Calculated properties

Sr2HfZrO6 (Fm-3m) by optB88-vdW (remark: doubtful: it includes the strain energy of another functional's geometry) -> energy relative to the Pmna structure 39.27 meV/atom